DFT results

Q: What does r2SCAN give for TlAcSe2 in P63/mmc, No. 194?
A: The electronic contribution to the dielectric constant is 6.38, the frequency of the lowest-lying optic mode at the zone centre is 26 cm-1 and the frequency of the highest phonon mode is 171 cm-1.

Task: estimate the r2SCAN result for Rb2Hf3O7 in P2/m, No. 10.
Answer: electronic contribution to the dielectric constant 3.31

Q: What does HSE06 give for Tl2ZnF4 in I4/mmm, No. 139?
A: The electronic contribution to the dielectric constant is 3.11, the frequency of the lowest-lying optic mode at the zone centre is 27 cm-1 and the wavenumber of the highest vibrational mode at the Brillouin zone center with TO–LO splitting is 413 cm-1.

Q: What does r2SCAN give for Rb2PbF6 in P-3m1, No. 164?
A: The electronic contribution to the dielectric constant is 2.25, the frequency of the lowest-lying optic mode at the zone centre is 41 cm-1 and the wavenumber of the highest vibrational mode at the Brillouin zone center with TO–LO splitting is 518 cm-1.